First-principles data

crystal; system; theory; remark; result
Si–Ge bond oxidation by peracetic acid in water (Si(GeH₃)₂F–GeH₃ cluster model of SiGe); with 3 extra water molecules treated explicitly, 1 mol L⁻¹ etchant, oxidation via a multistep mechanism; ωB97M-V/C-PCM//B3LYP-D4; "this method missed its lab check; the change with temperature is unreliable; ωB97M-V's barriers for Ge and SiGe are far above those from measured etch rates"; log10 of the Eyring rate per bond in s⁻¹ (80 °C, 1 mol/L of etchant) -2.3
Cl-terminated Ge(111) (one Cl per surface Ge atom); etch step (*Ge)3GeCl + H2O(g) → (*Ge)3Ge(OH) + HCl(g) (H2O replacing Cl), supercell cross-section 1.25 nm²; transition-state theory on rev-vdW-DF2//r2SCAN+rVV10; r2SCAN+rVV10 missed its lab check on barriers; "log10 of the rate of crossing the barrier in s⁻¹ (from the gas at 1 Torr, per free site, 25 °C) -8.8; log10 of the rate of crossing the barrier in s⁻¹ (from the gas at 1 Torr, per free site, 250 °C) -4.4; log10 of the rate of crossing the barrier in s⁻¹ (from the gas at 1 Torr, per free site, 600 °C) -2.0; log10 of the rate constant of crossing the barrier in s⁻¹ (from the adsorbed state, 25 °C) -2.3"
Mo(110) (clean); "band of the up-and-down vibration of H bonded to three Mo (mixed with the in-plane vibration of H bonded to three Mo; one mode per cell) at the reacting site before the step Cl* + H* → HCl (earlier: HCl dissociates at a bond to H), supercell cross-section 1.1 nm²"; r2SCAN+rVV10; -; share of the named motion in the band 69 %
clean W(110) surface after uptake of 1.2 H atoms/nm²; 0.85 nm^2 surface supercell; rev-vdW-DF2//r2SCAN+rVV10; r2SCAN+rVV10 missed its lab check on level shifts; "work function 4.98 eV; change in work function from the unmodified surface -0.02 eV"